Calculated properties

compound; space group; theory; volume [Å³ per atom]
MgHg4Zn3Se8; P3m1; PET-MAD-S 1.6 (machine-learned potential); 26.6
Ba2CuNi3P8; P-4m2; GGA-PBEsol; 17.5